Q: What does r²SCAN+D3(BJ) give for Nb2WMoO8 (Cmmm)?
A: The total magnetic moment per atom is 0.1 μB per atom.

Task: estimate the DFT (LDA) result for orthorhombic KMn2Cl7 (Cmmm) (remark: not the ground state).
Answer: total magnetic moment per atom 0.8 μB per atom

Task: estimate the BEEF-vdW result for monoclinic Na2NiPbO4 (P2/m).
Answer: total magnetic moment per atom 0.2 μB per atom

Task: estimate the DFT (r2SCAN) result for orthorhombic WPt2Co (Cmcm) (on the lattice of WRh2Co).
Answer: total magnetic moment per atom 0.3 μB per atom

Q: What does DFT (r2SCAN) give for Sr2Co3O3S2 (Pbam) (remark: not the ground state)?
A: The total magnetic moment per atom is 0.8 μB per atom.

Q: What does TPSS give for rhombohedral NiAu (R-3m)?
A: The total magnetic moment per atom is 0.2 μB per atom.

Task: estimate the PBEsol+U result for wolframite-type NiWO4 (spins up-up-down-down).
Answer: total magnetic moment per atom 0.0 μB per atom

Q: What does DFT (r2SCAN) give for orthorhombic Nb3Co3Pt2 (Pmm2) (on the lattice of Mo3Co3Pt2)?
A: The total magnetic moment per atom is 0.6 μB per atom.

Task: estimate the DFT (r2SCAN) result for LiAgVF6 (P312) (on the lattice of NaLiVF6).
Answer: total magnetic moment per atom 0.1 μB per atom

Task: estimate the DFT (LDA) result for tetragonal ordered CeSeBr0.5Cl0.5 (P-4m2).
Answer: total magnetic moment per atom 0.3 μB per atom

Task: estimate the PBEsol+SOC result for tetragonal Sc4RuCo (P4/mmm).
Answer: total magnetic moment per atom 0.1 μB per atom

Q: What does TPSS give for Hf2Co6B (Fm-3m)?
A: The total magnetic moment per atom is 0.3 μB per atom.

Q: What does DFT (r2SCAN) give for cubic ordered Hf0.5Zr0.5Fe2 (F-43m) (on the lattice of HfFe4Pd)?
A: The total magnetic moment per atom is 1.1 μB per atom.

Q: What does r²SCAN+D3(BJ) give for monoclinic BiVSe4 (C2/m)?
A: The total magnetic moment per atom is 0.1 μB per atom.

Q: What does hybrid DFT (HSE06) give for monoclinic AlVNb2O8 (Cm) (spins alternating (010) planes)?
A: The total magnetic moment per atom is 0.0 μB per atom.

Q: What does DFT (r2SCAN) give for rhombohedral USn (R-3m)?
A: The total magnetic moment per atom is 1.2 μB per atom.

Q: What does GAM give for tetragonal Tl2MnSiTe4 (I-42m)?
A: The total magnetic moment per atom is 0.0 μB per atom.

Q: What does r²SCAN+D3(BJ) give for rhombohedral CuAgIrBr6 (R3) (+2.4% biaxial strain in the (0001) plane)?
A: The total magnetic moment per atom is 0.1 μB per atom.

Q: What does DFT (LDA) give for tetragonal Pb2Cr3As2O2 (I-4m2) (-3% biaxial strain in the (001) plane)?
A: The total magnetic moment per atom is 0.4 μB per atom.

Q: What does PBEsol+SOC give for hexagonal HoFe3Zn2 (P6/mmm)?
A: The total magnetic moment per atom is 1.5 μB per atom.

Q: What does r²SCAN+rVV10 give for monoclinic ordered FeI2.5Br0.5 (Cm)?
A: The total magnetic moment per atom is 1.2 μB per atom.

Q: What does hybrid DFT (HSE06) give for Pd3Pt2Fe3 (R-3m) (on the lattice of Co3Pt2Fe3)?
A: The total magnetic moment per atom is 1.4 μB per atom.

Task: estimate the DFT (r2SCAN) result for orthorhombic Ti2CoPd3Ge3 (Amm2).
Answer: total magnetic moment per atom 0.3 μB per atom

Task: estimate the DFT-PBEsol result for CoCr2SnO6 (R3).
Answer: total magnetic moment per atom 0.3 μB per atom

Q: What does r²SCAN+rVV10 give for trigonal Hf3CrSe8 (P-3m1)?
A: The total magnetic moment per atom is 0.2 μB per atom.

Q: What does Hartree-Fock give for monoclinic OsHBr2Cl4 (C2/m) (-3% biaxial strain in the (100) plane)?
A: The total magnetic moment per atom is 0.4 μB per atom.

Task: estimate the DFT (r2SCAN) result for trigonal CsYMnCl6 (P312).
Answer: total magnetic moment per atom 0.6 μB per atom

Task: estimate the SOGGA11 result for CoC4N2H4I2 (Cmmm).
Answer: total magnetic moment per atom 0.1 μB per atom

Q: What does DFT (LDA) give for orthorhombic Cu3TeF8 (C222) (on the lattice of Ag3TeF8) (remark: doubtful: it relaxed to a cell whose proportions differ from the given one's by over 8%)?
A: The total magnetic moment per atom is 0.1 μB per atom.

Task: estimate the OFR2 result for cubic ZrCo5 (F-43m).
Answer: total magnetic moment per atom 1.1 μB per atom

Task: estimate the DFT (r2SCAN) result for trigonal LaIrSbO6 (P312) (-3% biaxial strain in the (0001) plane).
Answer: total magnetic moment per atom 0.1 μB per atom

Q: What does DFT (LDA) give for FePd2Au (P4/mmm) (spins 120° spiral)?
A: The total magnetic moment per atom is 0.0 μB per atom.